First-principles data

- TaMoSe4 (P-6m2), Sb substituting for Ta, 1 in 4: rev-vdW-DF2 lattice constant a 3.424 Å, lattice constant c 12.96 Å, mean distance from the doped site to its 6 nearest neighbours 2.760 Å, change in volume per atom 3.039 %
- (0001) Bi3Na surface (P63/mmc, hexagonal), film 11.2 angstroms in thickness: PET-MAD-S 1.6 (machine-learned potential) surface energy 0.26 J/m²
- Ga2SbBi (R3m, rhombohedral): r2SCAN meta-GGA (remark: doubtful) density of states within about 0.2 eV of the Fermi level 0.019 states/eV per atom
- Re18SeN5 (R3, rhombohedral), far configuration: DFT (PBEsol) shortest distance between the two Se atoms 5.684 Å
- rutile SnO2 (P42/mnm), (110) surface, 13.5 Å film: HSE06@PBE electron affinity 6.43 eV [measured: SnO2 (P42/mnm): electron affinity = 4.8 eV]
- rhombohedral Bi2Se3: GLLB-SC calculated smallest direct gap 0.621 eV [measured: band gap = 0.3 eV (rhombohedral, single crystal)]
- AgCoAs4 (R-3m, rhombohedral): DFT (PBE) density of states within about 0.4 eV of the Fermi level 0.475 states/eV per atom
- MgAg6Cl8 (Fm-3m), neutral Cl interstitial, 30-atom cell, from the pure elements: DFT (PBEsol) formation energy 0.88 eV
- Zr2NbN3 (P-3m1): DFT (PBE) formation energy -1.51 eV per atom
- ordered Ta1.5Nb0.5O5 (Amm2, orthorhombic), H atom occupying an O lattice site (H_O) (site 3 of 6), 1 out of 20: DFT-LDA (remark: doubtful) net spin moment of the cell 0.001 μB, largest spin moment on one atom 0.001 μB
- rhombohedral MoS2, atomically thin sheet, 5-layer slab: rev-vdW-DF2 (remark: doubtful) electron affinity 4.76 eV [measured: MoS2 (P63/mmc): electron affinity = 4 eV]
- 2H-SnS2 (P-3m1): DFT-LDA mean electron effective mass 0.36 electron masses